First-principles data

According to HSE, monoclinic CuMgInTe3 in No. 8 has a volume per atom of 31.6 Å³ per atom.

According to r²SCAN, monoclinic MnFe6Co2 in No. 12 has an E_form of -0.05 eV per atom.

According to r²SCAN, tetragonal Ca3Al2O6 (C3A) in No. 139 (remark: with a line 99% as strong at 300 cm⁻¹) has a position of the strongest Raman peak between 120 and 400 cm⁻¹ of 130 1/cm.

At the HSE level, stannite Cu2CdSiTe4 shows a HSE06 minimum same-k energy spacing from the lowest conduction band to the next near the conduction band minimum (up to 5 eV) of 0.77 eV.